{"compound": "Bi5S7", "space_group": "C2/m", "method": "r2SCAN+rVV10", "C11 [GPa]": 61.1, "C12 [GPa]": 48.8, "C13 [GPa]": 25.9, "C22 [GPa]": 79.2, "C23 [GPa]": 29.9, "C33 [GPa]": 61.4}
{"compound": "Zr(HPO4)2·H2O", "space_group": "P21/c", "method": "r2SCAN+rVV10", "C46 [GPa]": 7.6}